Simulation summary

Ba3Tb2O5Cl2 in I4/mmm, No. 139 by DFT-PBEsol => shear modulus (Hill average) 31.19 GPa, Young's modulus (Hill average) 81.81 GPa, elastic constant C11 128.2 GPa, elastic constant C12 72.26 GPa, elastic constant C13 40.29 GPa, elastic constant C33 102.2 GPa
Cd3ZnS2Te2 in P3m1, No. 156 by DFT (r2SCAN) => mean electron mass 0.13 electron masses
FeIrNiGa in F-43m by DFT-PBEsol (remark: without LO-TO splitting) => top optical phonon 217 cm⁻¹
MgCdS2 in P-3m1, No. 164 by hybrid DFT (HSE06) => volume 19.1 Å³ per atom
LaNi in Cmcm, No. 63, +2% biaxial strain in the (001) plane by r2SCAN+rVV10 => density of states within about 0.2 eV of the Fermi level 0.844 states/eV per atom, mean Fermi velocity 3.979 10⁵ m/s, energy relative to the unstrained cell 2.653 meV/atom, mean in-plane stress, positive in tension 0.933 GPa
Ni7Mg in Fm-3m, No. 225, -1% biaxial strain in the (001) plane by DFT-PBEsol => density 8.358 g/cm³, mean distance to the nearest neighbour 2.463 Å, shortest distance from Ni to its first shell of neighbours 2.463 Å, longest distance from Ni to its first shell of neighbours 2.491 Å, strain normal to the (001) plane 1.213 %
TiAu4 in I4/m, No. 87, +3% uniaxial strain along [110] by hybrid DFT (HSE06) => calculated band gap 0.00 eV
Ca2BiI in R-3m, P2/m order with 50% unlike pairs by hybrid DFT (HSE06) (remark: doubtful: it includes the strain energy of another functional's geometry) => energy relative to the R-3m order -0.047 meV/atom
Ag2CuSn2 in I4/mmm, No. 139 by DFT (LDA) (remark: doubtful: it includes the strain energy of another functional's geometry) => energy of formation 0.09 eV per atom
Sb7O5F11 in C2, No. 5, at 2.5 GPa by DFT-PBEsol (remark: doubtful) => hole mass (harmonic mean over directions) 3.948 m_e
Sn3S4Te2 in P3m1, No. 156, -1% biaxial strain in the (0001) plane by r2SCAN+D3(BJ) => strain normal to the (0001) plane 0.991 %
Ti2HfMoC4 in C2/m by hybrid DFT (HSE06) => energy of formation -0.75 eV per atom
C56H62Si2 in P-1, No. 2 by HSE06+D3(BJ) => calculated band gap 1.86 eV
Y2FeAu in P4/mmm, +1.5% biaxial strain in the (001) plane, other dimensions held by DFT (r2SCAN) (remark: doubtful) => orbital moment of the most magnetic element 0.038 μB, energy relative to the unstrained cell 5.590 meV/atom, mean in-plane stress, positive in tension 2.535 GPa
monoclinic disilver carbonate, +1% uniaxial strain along [001] by GW (G₀W₀@HSE06) => calculated smallest direct gap 3.586 eV
Y2SiCrO8 in I-4, No. 82 by revPBE0 => onset of strong absorption (10 per μm) 2.910 eV, reflectance at 589 nm 15.48 %, refractive index at 589 nm 2.297, extinction coefficient at 589 nm 0.000, refractive index at 193 nm 1.786, extinction coefficient at 193 nm 0.540
cubic trisilver phosphate, +1.5% biaxial strain in the (001) plane by DFT-PBEsol => onset of strong absorption (10 per μm) 3.457 eV, reflectance at 589 nm 15.45 %, refractive index at 589 nm 2.275, extinction coefficient at 589 nm 0.192, refractive index at 193 nm 1.804, extinction coefficient at 193 nm 0.946 [lab value: unstrained Ag3PO4 (cubic H2_1, P-43n): refractive index 1.975 (at 589 nm)]
InGeTe3 in R-3, No. 148, -4.5% biaxial strain in the (0001) plane by HSE06+D3 => volume 29.9 Å³ per atom
CH4N2Se in Pnma, No. 62 by r2SCAN+D3(BJ) => hole mass (harmonic mean over directions) 1.119 m_e
Pt7Pb in Fm-3m, No. 225, on the lattice of Pt7Ge by SCAN => density of states within about 0.2 eV of the Fermi level 0.958 states/eV per atom
HfZr2Pt2NiAl3 in Cm, No. 8 by SevenNet-l3i5 (machine-learned potential) => shear modulus (Hill average) 22.28 GPa, Young's modulus (Hill average) 63.58 GPa, highest zone-centre vibration of the computed cell 309.4 cm⁻¹, Poisson's ratio (Hill average) 0.427, longitudinal speed of sound in a polycrystal 4.279 km/s, transverse speed of sound in a polycrystal 1.529 km/s
AuAg6 in R-3m, No. 166, at 10 GPa by DFT (LDA) => density of states within about 0.2 eV of the Fermi level 0.264 states/eV per atom
MgV2O5 in Cmcm, No. 63, +2.4% uniaxial strain along [001], other dimensions held by vdW-DF-cx => net moment 0.25 μB per atom
Cs4Au2PBi in Amm2, No. 38 by MS0 => hole mass (harmonic mean over directions) 1.051 m_e, median energy of the optical transitions 3.338 eV
Pd3O8 in R-3, No. 148 by MACE-MPA-0 (machine-learned potential) => volume 11.9 Å³ per atom
La5Cd2Sn in I4/mcm, No. 140 by r2SCAN+D3(BJ)-ATM+SOC => density of states within about 0.4 eV of the Fermi level 1.163 states/eV per atom
Mg2PbZnTe4 in Pm, on the lattice of Mg2HgZnTe4 by DFT (r2SCAN) => hole mass (harmonic mean over directions) 0.401 m_e
FeCo4Ni2Pd in Pm, No. 6 by DFT-PBEsol => net moment 1.37 μB per atom
Sr2ZrTiO6 in P4/mmm, No. 123 by DFT (r2SCAN) => volume 13.2 Å³ per atom
NaPbSb in P6_3mc, No. 186 by PET-OMAD-S (machine-learned potential) => energy of formation -0.19 eV per atom
Fe2Co3Mn4 in C2/m, No. 12, on the lattice of Fe2Co3Pt4 by hybrid DFT (HSE06) => calculated band gap 0.00 eV
In2Al4As3Sb3 in P3m1, No. 156 by DFT (LDA) => volume 27.3 Å³ per atom